DFT results

Crystal; Space group; Method; Result
Ba3AuP; P21/m; r²SCAN+rVV10; "5p-projected electron count per Ba site in the occupied bands 6.0; occupied Ba 5p band center relative to the Fermi level -14.20 eV; 5d-projected electron count per Au site in the occupied bands 9.9; occupied Au 5d band center relative to the Fermi level -4.81 eV; 3p-projected electron count per P site in the occupied bands 5.0; occupied P 3p band center relative to the Fermi level -1.76 eV"
W3B2; Immm, No. 71; DFT (r2SCAN); "5d-projected electron count per W site in the occupied bands 4.9; occupied W 5d band center relative to the Fermi level -3.58 eV; 2p-projected electron count per B site in the occupied bands 2.6; occupied B 2p band center relative to the Fermi level -5.29 eV"
TiNbFeCo; F-43m, No. 216; DFT (r2SCAN); "3d-projected electron count per Co site in the occupied bands 7.7; occupied Co 3d band center relative to the Fermi level -2.72 eV"
LaCo6Ga6; Immm, No. 71; DFT (r2SCAN); "4s-projected electron count per Ga site in the occupied bands 1.1; occupied Ga 4s band center relative to the Fermi level -6.71 eV; 4p-projected electron count per Ga site in the occupied bands 2.3; occupied Ga 4p band center relative to the Fermi level -3.86 eV"